DFT results

Q: What does HSE06 hybrid DFT give for Ni7Cu2 in P-31m (remark: doubtful: the cell isn't fully relaxed)?
A: The theoretical band-gap energy is 0.00 eV.